Computed values

formula	symmetry	system	functional	remark	result
w-aluminum nitride	-	substitutional Na impurity at the Al site ($\mathrm{Na_{Al}}$), charge +2, spin 1, about C3v symmetry, nucleus: Na with 4 N at 2.21 to 2.28 Å, part of the defect, 2.21 Å from the atom with the most spin	r2SCAN on HSE06 geometries	the ground state is unsure; may be spin-contaminated; the isotropic part lacks core polarization	²³Na Fermi contact term 52.4 MHz; anisotropic ²³Na hyperfine constant b (A∥ = a + 2b) -10.4 MHz
O vacancy near the interface of amorphous Al$_2$O$_3$ on one-layer MoS$_2$	-	interface 2, depth 2.6 Å into a-Al$_2$O$_3$, 3 aluminum neighbors	HSE06+D3(BJ)	one site in one model; a nearby site is lower; a lower state of another sort isn't counted; not converged with the cell's size; a lower structure may be missing; this method missed its lab check; includes rebonding	vertical trap level above E$_V$ of monolayer MoS$_2$ for charge +1 to +2 -0.01 eV; lattice relaxation energy following the vertical +1 → +2 transition 1.75 eV; ΔQ (+2/+1) 6.8 amu^½ Å
4-atom Bi nanocluster on the (0001) face of 4H-SiC, with one hydrogen atom bound to each outermost silicon atom	-	lowest-lying isomer found, unreacted with the support	HSE06+D3(BJ)//r2SCAN+rVV10	the same calculation in r2SCAN+rVV10 missed its lab check	average binding energy per atom of the supported cluster, free-atom reference (positive = bound) 2.27 eV; energy to split into supported clusters of 2 and 2 atoms 3.42 eV
alpha-aluminum oxide	-	vacancy-Y pair ($\mathrm{V_{O}}$–$\mathrm{Y_{Al}}$), charge 0, atom: Y with 9 O at 2.08 to 3.04 Å, part of the defect	r²SCAN	the vacancy's electrons may be shared out unevenly	ground-state Bader charge of Y 1.97 e
(101) surface of α-cristobalite SiO$_2$ with 4.9 Q³ silanols/nm²	-	gain peak (mostly the O-H stretch of hydrogen-bonded OH bonded to Si) in the infrared difference spectrum (after less before, reacting groups only, field normal to the surface, 20 cm-1 line width) of the step O-H* + HfCl4 → O-HfCl3* + HCl, computational cell 1.6 nm² in area	r2SCAN+rVV10	such values missed their lab check in r2SCAN+rVV10; the product may have lower forms	vibrational frequency in the harmonic approximation 3634 cm-1
amorphous SiC:H with a hydrogen content of 42 at.% (simulation cell Si$_{40}$C$_{44}$H$_{60}$)	-	reaction Si-C + HBr → Si-Br + H-C of one molecule with one Si-C bond, d(Si–C) = 1.88 Å, site selected for a low-lying TS, Si attacked (3 C + 1 Si), C leaving (2 H + 2 Si, at 111°, 111° and 112° to the bond)	transition-state theory on r2SCAN+rVV10	not checked against measurements; the glass is a bond-switching model; no tunnelling or back reaction	log10 prefactor (s⁻¹, incl. ZPE term, 900 °C) 13.0
tungsten disulfide (WS$_2$)	-	primary knock-on sulfur atom, 2H polytype, bonded to 3 W, 168-atom cell at 0 K, r2SCAN+rVV10 lattice, recoil about 3° off [11$\bar{2}$0] and 47° from a bonded neighbour, impact parameter 0.2 Å to the S atom 3.2 Å ahead, single trajectory at 24.8 eV recoil energy	PBEsol on r2SCAN geometries	not checked against measurements	excess energy of the relaxed damaged cell over the undamaged cell 6.04 eV
TaN	Fm-3m	free-standing 0.78 nm diameter [110] nanowire, 14 atoms per repeat, as Ta7N7	PBEsol on rescaled r2SCAN geometries	this method missed its lab check on elements' work functions	WF 4.17 eV
hafnium nitride (HfN)	Fm$\bar{3}$m, No. 225	V_N–Ar complex, Ar adjacent to 6 Hf and 12 N	r²SCAN	rough, from a coarse k-mesh	V$_{rel}$ 13.3 Å^3
non-crystalline SnO$_2$	-	reaction Sn-O + H2O → Sn-OH + H-O of one molecule with one Sn-O bond, at the transition state for one representative 2.22 Å Sn–O bond, attacked Sn coordinated by 7 O, leaving O by 3 Sn at 113° and 139° to that bond	r2SCAN+rVV10	a learned potential made the glass; the attacked bond doesn't fully break	Bader charge on the attacked Sn atom 2.53 e; leaving O Bader charge -1.26 e; q$_{Bader}$(O of the molecule) -1.30 e; net Bader charge on the transferring H 0.59 e
amorphous Ga2O3	-	Ga atom (neighbours O at 1.87, 1.93, 1.97 and 1.99 Å; H at 1.63 Å; nearest metal Ga at 3.02 Å; 1.63 Å from the defect) at interstitial H (charge -1; as H on metal; nearest metals Ga at 1.6 Å, Ga at 1.8 Å, Ga at 2.8 Å, Ga at 2.9 Å and Ga at 3.0 Å)	HSE06 on r2SCAN geometries	such values missed their lab check; a learned potential made the glass; usually not the lowest form at this charge	⁷¹Ga QCC (C_Q) 29.6 MHz; quadrupolar asymmetry 0.71
scission of the Sn-O bond of Sn(CH$_3$)$_2$(OH)-OSn(OH)$_2$CH$_3$ by HF$_2$⁻ in aqueous medium, with Sn(CH$_3$)$_2$(OH)-OSn(OH)$_2$CH$_3$ a cluster model of a tin-oxo resist	-	3 additional explicit H₂O, etchant at 1 mol L⁻¹, path starting with binding of the new group at the metal center	ωB97M-V/C-PCM//B3LYP-D4	this method missed its lab check; includes the metal's uptake of water; the metal may hold too few waters; forms with a further bridge, which can be much lower, were left out	Gibbs free energy of association of the separated reactants into the reactant complex at 25 °C -5.2 kJ mol⁻¹; free energy of TS1 (Sn–F formation with H transfer) relative to the isolated reactants at 25 °C 9.5 kJ mol⁻¹; Gibbs free energy at 25 °C of intermediate Int1 (after the metal binds a new ligand other than water, before bond cleavage) referenced to the infinitely separated reactants -31.4 kJ mol⁻¹; relative Gibbs energy ΔG of INT2 (bond uncleaved, incoming non-water group bound to the metal, 25 °C, separated reactants as zero) -46.7 kJ mol⁻¹; Gibbs free energy of TS3 (2 H transfers) relative to the separated reactants at 25 °C -2.7 kJ mol⁻¹; free energy of intermediate 3 with respect to the isolated reactants at 25 °C (bond not yet cleaved, metal bearing a new group other than water) -51.1 kJ mol⁻¹